Relaxed structures from a DFT study of the reaction Ni(CH2CHCH2)2* → Ni(CH2CHCH2)(CH2CHCH)* + H* on Al/Ni-terminated NiAl(110) precovered with 2.1 CH2CHCH2 per nm²

They can include metastable forms and reference structures, such as a clean host or a free molecule. Learned potentials proposed many of the starting structures, and made any amorphous part.

A slab (Al32C6H10Ni32), relaxed in rev-vdW-DF2 with the first 32 atoms held:
80
Lattice="9.9787 0 0 -3.3262 9.408 0 0 0 25" pbc="T T F"
Ni 0 0 6
Al 2.495 0 6
Ni 4.989 0 6
Al 7.484 0 6
Al -0.832 2.352 6
Ni 1.663 2.352 6
Al 4.158 2.352 6
Ni 6.652 2.352 6
Ni -1.663 4.704 6
Al 0.832 4.704 6
Ni 3.326 4.704 6
Al 5.821 4.704 6
Al -2.495 7.056 6
Ni 0 7.056 6
Al 2.495 7.056 6
Ni 4.989 7.056 6
Al 0.832 1.176 8.037
Ni 3.326 1.176 8.037
Al 5.821 1.176 8.037
Ni 8.316 1.176 8.037
Ni 0 3.528 8.037
Al 2.495 3.528 8.037
Ni 4.989 3.528 8.037
Al 7.484 3.528 8.037
Al -0.832 5.88 8.037
Ni 1.663 5.88 8.037
Al 4.158 5.88 8.037
Ni 6.653 5.88 8.037
Ni -1.663 8.232 8.037
Al 0.832 8.232 8.037
Ni 3.326 8.232 8.037
Al 5.821 8.232 8.037
Al 7.483 0.03 10.015
Ni 9.974 0.004 10.006
Ni 1.682 2.325 10.044
Ni 6.625 2.385 10.046
Al 9.143 2.354 10.034
Al 0.825 4.679 10.015
Ni 8.313 4.704 10.007
Al 7.482 7.058 10.012
Al 2.502 0.005 10.089
Al 4.154 2.356 10.119
Ni 3.356 4.715 10.108
Al 5.807 4.705 10.088
Ni 0.003 7.059 10.071
Al 2.492 7.06 10.059
Ni 4.98 7.059 10.069
Ni 1.625 9.405 10.112
Ni 1.623 5.784 11.925
Ni 6.69 5.945 11.941
Ni -1.712 8.176 11.94
Ni 3.358 8.337 11.927
Ni 8.3 1.198 11.971
Ni 0.003 3.515 11.97
Al 0.778 1.172 12.099
Al 5.834 1.215 12.1
Al 2.47 3.5 12.097
Al 7.524 3.542 12.105
Al -0.847 5.836 12.129
Al 5.826 8.284 12.129
Ni 3.293 1.147 12.152
Ni 5.006 3.573 12.154
Al 4.104 5.981 12.214
Al 0.876 8.14 12.221
C 4.919 3.8 14.247
C 3.341 0.954 14.251
H -1.138 8.534 14.337
C 5.048 5.216 14.376
H 6.067 5.631 14.358
C 3.982 6.125 14.435
C 0.948 8.034 14.428
C -0.118 8.948 14.364
H 4.287 1.354 14.624
H 2.474 1.531 14.592
H 5.782 3.224 14.6
H 3.97 3.4 14.616
H 2.981 5.759 14.677
H 0.736 6.995 14.685
H 4.184 7.169 14.678
H 1.942 8.4 14.696
